DFT results

formula & space group & system & method & result \\
\hline
cubic SnInAg & F$\bar{4}$3m & - & WC & DOS within ~0.2 eV of E$_{F}$ 0.369 states/eV per atom; average band velocity magnitude at E$_{F}$ 9.554 10⁵ m/s \\
trigonal ZnBaO$_{2}$ & P3$_{1}$21 & -1.6% biaxial strain in the (10-10) plane & DFT-r2SCAN & m$_{e}$* 0.39 mₑ \\
orthorhombic CrTiZr$_{2}$N$_{4}$ & Imma & - & PBEsol+DMFT & largest local d moment surviving at long times in the paramagnet 1.974 Bohr magnetons; maximum equal-time d-shell moment 2.494 Bohr magnetons \\
Ba1 Ni1 O2 & Cmcm, No. 63 & - & DFT (LDA) & computed E$_{g}$ (direct) 0.256 eV \\
Cs2InH5 & P4/mmm & +1% uniaxial strain along [110] & BLYP & reciprocal of the direction-averaged inverse hole effective mass 0.866 mₑ \\
rhombohedral Al$_{3}$In$_{2}$N$_{3}$P$_{2}$ & R3m & +1.5% uniaxial strain along [0001] & DFT-r2SCAN & DOS within ~0.2 eV of E$_{F}$ 0.072 states/eV per atom; strain energy E$_{s}$ 2.532 meV/atom; σ (uniaxial, tension positive) 3.482 GPa \\
orthorhombic CdCo$_{2}$Nd & Pmma & - & DFT-PBEsol & V/N 17.9 A^3/atom \\
D019 AlTi$_{3}$ & - & +1.2% biaxial strain in the (10-10) plane & r2SCAN+D3(BJ)-ATM & strain energy E$_{s}$ 3.340 meV/atom; direction-averaged in-plane stress σ$_{ip}$ (positive for tension) 2.750 GPa \\